Calculated properties

a-SiO₂ with an OH site density of 4.1 sites/nm², tetrakis(dimethylamido)hafnium adsorbed on a full inhibitor layer of 2,2,6,6-tetramethyl-3,5-heptanedione (enol) (bound by Hthd + OH* → C11H19O2* + H2O; 1.4 per nm²), cell footprint 1.45 nm²; HSE06-D3(BJ)//r2SCAN+rVV10 (remark: not checked against measurements; one patch of a glass that a learned potential made; the reference layer relaxed to a lower form; the slab has a lower form); molecular adsorption energy (negative if bound) -0.90 eV
β-Si₃N₄(0001) surface with OH and NH densities of 6.0 and 6.0 nm⁻², respectively, acetylacetone (enol) adsorbed, cell footprint 1.50 nm²; rev-vdW-DF2//r2SCAN+rVV10 (remark: not checked against measurements; the slab has a lower form); molecular adsorption energy (negative if bound) -0.70 eV